Q: What does WC give for RhPdZnGa (P4mm)?
A: The calculated bandgap energy is 0.00 eV.

Task: estimate the DFT (r2SCAN) result for LaNiSb2 (P4/nmm) (-0.5% biaxial strain in the (110) plane).
Answer: cell length a 4.420 Å, unit-cell edge length c 10.03 Å, mass density 7.473 g cm⁻³, mean nearest-neighbour distance 2.868 Å, shortest La nearest-neighbour distance 3.284 Å and maximum first-shell bond length around lanthanum 3.676 Å

Q: What does DFT (r2SCAN) give for tantalum titanium molybdenum phosphide (TaTiMo₂P₄) (#38)?
A: The electron-phonon interaction constant lambda is 0.240 and the conduction-electron mean free path at 300 K is 8.433 nm.

Q: What does SevenNet-0 (machine-learned potential) give for ordered La₃As₁.₅P₀.₅ (#8) (+0.5% uniaxial strain parallel to [100])?
A: The atomic volume is 32.6 Å³/atom.